First-principles data

Li4HgP2 in R-3m
functional: DFT-r2SCAN
total magnetic moment per atom: 0.0 μ_B/atom

Mg2ScAlO5 in P6_3mc, #186
functional: DFT-PBE
total magnetic moment per atom: 0.0 μ_B/atom

Mg3(PO4)2 in R-3m, #166
functional: DFT-r2SCAN
total magnetic moment per atom: 0.0 μ_B/atom

NaHS in Cc, #9
functional: DFT-r2SCAN
total magnetic moment per atom: 0.0 μ_B/atom

Li3CuCl4 in I-42m, #121
functional: DFT-r2SCAN
total magnetic moment per atom: 0.0 μ_B/atom

CaSiB2O6 in P1, #1
functional: DFT-r2SCAN
total magnetic moment per atom: 0.0 μ_B/atom

BiSbO3 in R3m
functional: DFT-PBE
total magnetic moment per atom: 0.0 μ_B/atom

YGaO2 in R3m, #160
functional: r2SCANh
total magnetic moment per atom: 0.0 μ_B/atom

BaYbHf2O6 in Pmc2_1, #26
functional: DFT-HSE06
total magnetic moment per atom: 0.0 μ_B/atom

ThI2Cl2 in C2/c, #15
functional: r2SCAN+rVV10
total magnetic moment per atom: 0.0 μ_B/atom

MgZrAs2 in R-3m, #166
functional: DFT-r2SCAN
total magnetic moment per atom: 0.0 μ_B/atom

Nb2Ni21B6 in Fm-3m, #225
functional: DFT-r2SCAN
total magnetic moment per atom: 0.0 μ_B/atom